| Crystal | Symmetry | System | Functional | Remark | Result |
|---|---|---|---|---|---|
| Co1 P2 U1 | P4/nmm | - | hybrid DFT (HSE06) | - | N(E) within ~0.2 eV of EF 0.451 states/eV per atom; near-EF spin polarization 18.35 %; maximum spin magnetic moment on a single atom 1.599 Bohr magnetons |
| C1 N2 Nb3 | P6̄2m | - | DFT (PBEsol) | - | N(E) within ~0.2 eV of EF 0.425 states/eV per atom; Voigt–Reuss–Hill shear modulus 198.0 GPa; Young's modulus (Voigt–Reuss–Hill average) 492.7 GPa; C11 558.5 GPa; C12 216.5 GPa; C13 135.1 GPa |
| TaCoNiAl | F-43m | (110) surface, 4.2 Å film | DFT (PBEsol) | - | N(E) within ~0.2 eV of EF 1.161 states/eV per atom |
| Al1 Ir1 Ru1 Ti1 | - | (110) slab, about 11 Å thick, with Ga for the outermost Al | DFT (PBEsol) | - | N(E) within ~0.2 eV of EF 0.490 states/eV per atom |
| calcium triphosphide | C2/m | - | DFT (PBEsol) | - | N(E) within ~0.2 eV of EF 0.066 states/eV per atom |
| Ca1 Pt1 Si1(001) surface | P2₁3 | 6.3 Å film | DFT (PBEsol) | - | N(E) within ~0.2 eV of EF 0.558 states/eV per atom |
| Au1 Ca1 Cu1 Ge2(100) surface | I4̄m2 | 8.5 Å film | hybrid DFT (HSE06) | doubtful | N(E) within ~0.2 eV of EF 0.322 states/eV per atom |
| As2 Pd1 Y2(101̄0) surface | P6₃mc | 11.0 Å film | DFT (r2SCAN) | - | N(E) within ~0.2 eV of EF 0.264 states/eV per atom |
| Y2ZrP3 | I4/mmm | (100) surface, 5.8 Å film | vdW-DF3-opt1 | - | N(E) within ~0.2 eV of EF 0.501 states/eV per atom |
| B2 Ir1 La1 Ru1(100) surface | I4̄m2 | 3.9 Å film | r2SCAN+SOC | - | N(E) within ~0.2 eV of EF 0.613 states/eV per atom |
| Fe3 Sn1 | - | (101̄0) slab, about 9 Å thick | DFT (PBEsol) | - | N(E) within ~0.2 eV of EF 0.783 states/eV per atom; near-EF spin polarization -11.47 %; maximum spin magnetic moment on a single atom 2.450 Bohr magnetons |
| tin sesquiselenide | R3̄m | two-dimensional (2D) nanosheet, 2 layers | mTASK | - | N(E) within ~0.2 eV of EF 0.292 states/eV per atom |
| Ag1 Au1 S2(010) surface | C2/m | 7.2 Å film | DFT (PBEsol) | - | N(E) within ~0.2 eV of EF 0.393 states/eV per atom |
| PtIn2 | I4/mcm | (101) surface, 8.5 Å film | AM05 | - | N(E) within ~0.2 eV of EF 0.491 states/eV per atom |
| Al2 Cu1 Pt1 Ti2(112̄0) surface | P6̄m2 | 4.3 Å film | hybrid DFT (HSE06) | - | N(E) within ~0.2 eV of EF 0.986 states/eV per atom |
| Ag4 Al3(101) surface | I4/mmm | 8.5 Å film | LDA (VWN) | - | N(E) within ~0.2 eV of EF 0.346 states/eV per atom |
| Mo3 Nb1 W1 | I4mm | - | vdW-DF2 | - | N(E) within ~0.2 eV of EF 0.518 states/eV per atom |
| Cr3 V5 | - | (110) slab, about 8 Å thick, with Mo for the outermost Cr | MS1 | doubtful | N(E) within ~0.2 eV of EF 0.773 states/eV per atom |
| Al1 Ga2 Pd4 Sc1(101̄0) surface | R3̄m | 5.1 Å film | DFT (PBEsol) | - | N(E) within ~0.2 eV of EF 0.372 states/eV per atom |
| Ag1 In1 Sn1(112̄0) surface | R3m | 6.7 Å film | HSE12s | doubtful | N(E) within ~0.2 eV of EF 0.216 states/eV per atom |
| D019 Ti3Sn | P63/mmc | (10-11) surface, 10.3 Å film | hybrid DFT (HSE06) | - | N(E) within ~0.2 eV of EF 0.703 states/eV per atom |
| C4 Nb1 Ta2 W1(112̄0) surface | R3m | 6.2 Å film | hybrid DFT (HSE06) | - | N(E) within ~0.2 eV of EF 0.265 states/eV per atom |
| Ga1 Ni2 Y1(101̄0) surface | R3̄m | 11.8 Å film | AM05 | - | N(E) within ~0.2 eV of EF 0.641 states/eV per atom |
| MgZnIn | P-6m2 | (11-20) surface, 6.9 Å film | DFT (PBEsol) | doubtful | N(E) within ~0.2 eV of EF 0.466 states/eV per atom |
| La2 Sc1(101̄0) surface | R32 | 5.3 Å film | hybrid DFT (HSE06) | - | N(E) within ~0.2 eV of EF 0.968 states/eV per atom |
| Co7 Ir1(112̄0) surface | R3̄m | 6.3 Å film | DFT (r2SCAN) | doubtful: the cells may be in different spin or electronic states, so their differences needn't come from the stated change | N(E) within ~0.2 eV of EF 0.925 states/eV per atom; near-EF spin polarization -55.73 %; maximum spin magnetic moment on a single atom 2.124 Bohr magnetons |
| Zr2Se3Te | Cm | sheet, 2 layers | rVV10 | - | N(E) within ~0.2 eV of EF 0.146 states/eV per atom |
| B4 Hf1 Ta1(112̄0) surface | P6/mmm | 9.3 Å film | DFT (r2SCAN) | - | N(E) within ~0.2 eV of EF 0.149 states/eV per atom |
| CaNiSiGe2 | I4mm | (100) surface, 6.3 Å film | DFT (r2SCAN) | doubtful | N(E) within ~0.2 eV of EF 0.451 states/eV per atom |
| Cu1 Nb1 Pt1(112̄0) surface | P6̄m2 | 10.8 Å film | DFT (LDA) | - | N(E) within ~0.2 eV of EF 0.893 states/eV per atom |
| F6 Pd1 Ru1 | R3̄ | - | DFT (PBEsol) | doubtful | N(E) within ~0.2 eV of EF 0.759 states/eV per atom; near-EF spin polarization 19.64 % |
| Ir1 Ni1(101̄0) surface | R3̄m | 6.1 Å film | hybrid DFT (HSE06) | - | N(E) within ~0.2 eV of EF 0.664 states/eV per atom |